Computed values

At the optB88-vdW level, BiCuTeCl2 (space group #63) (remark: without LO-TO splitting) shows a highest zone-center phonon of 276 cm-1. According to DFT-PBEsol, GeAsO3 (space group #225) (in the PbAsO3 lattice) has a calculated smallest direct gap of 0.983 eV. According to DFT-r2SCAN, Nb2Ti5C3N4 (space group #160) has a density of states within about 0.4 eV of the Fermi level of 0.328 states/eV per atom. At the PBE+D3 level, Al2Ga2Sb3As (space group #6) (remark: doubtful: it includes the strain energy of another functional's geometry) shows a formation energy of -0.20 eV/atom.